Computed values

| crystal | symmetry | case | functional | remark | binding energy (positive if they attract) [eV] |
|---|---|---|---|---|---|
| Rh | Fm-3m | C-C pair (interstitial C), 108-site supercell, 4.67 Å apart, sharing no host neighbours, each C beside 6 Rh | DFT-r2SCAN | not checked against measurements | -0.029 |